amorphous SiO2 with 4.1 OH per nm², etch step (*O)3Si(OH) + SF4(g) → (*O)3SiF + SF3(OH)(g) (SF4 replacing OH), at a site where one Si atom starts bonded to O at 1.59, O at 1.61, O at 1.64, O at 1.65 Å, 1.45 nm² cell; r²SCAN+rVV10 (remark: one patch of a glass that a learned potential made; one site of one small amorphous model; the surface is metastable, as it has a lower form); length of the newly formed Si-F bond in the product 1.56 Å
the reaction CNH2* → NH2* + C* on Si/Ti-terminated C54-TiSi2(131) (axes a < b < c); RPBE//rev-vdW-DF2 (remark: not checked against measurements; the surface itself rearranges); reaction energy at infinite separation of the adsorbed species -0.08 eV
gas-phase ion-pair formation e⁻ + tBuCHO → CH3C(CH2)(CH3)CHO⁺ (rearranged) + H⁻ + e⁻, parent molecule: 2,2-dimethylpropanal; PBE0-D3(BJ)//ωB97X-D3(BJ) (remark: not checked against measurements); 0 K thermochemical limit for the reaction 10.22 eV
boron-doped amorphous silica (4 B per 15 Si, Si30B8O72 supercell), reaction B-O + NH3 → B-NH2 + H-O of one molecule with one B-O bond, at one 1.36 Å bond picked as typical, with the attacked B bonded to 3 O, and the leaving O to 1 B and 1 Si at an angle of 125° to the bond, with the molecule beside it, before it reacts; r²SCAN+rVV10 (remark: the glass is a bond-switching model); internuclear distance r between the attacked boron and the leaving oxygen 1.43 Å; d(B–N) between the attacked atom and the N from the molecule 1.68 Å; distance between the N of the molecule and the transferred H 1.02 Å; O(leaving)–H(transferred) distance 2.71 Å